formula, system, functional, remark, result
clean In0.5Ga0.5As(110), surface Ga atom (bonded to 3 As; 0.8 Å below the surface's top heavy atom; one of 3 alike), r2SCAN+rVV10, the alloy is an ordered stand-in, min. Ga-As bond distance 2.42 angstrom; max. Ga-As bond distance 2.43 angstrom
clean GaAs(110), "surface Ga atom (bonded to 3 As, and to Cl of the adsorbate; 0.2 Å below the adsorbate-free surface's top heavy atom) beside reacted SiCl4 (split into Cl3Si (on As) and Cl (on Ga)), coverage 0.74 × 10¹⁴ cm⁻²", r2SCAN+rVV10, other products may be lower, min. Ga-As bond distance 2.42 angstrom; max. Ga-As bond distance 2.57 angstrom; d(Ga–Cl_ads) 2.18 angstrom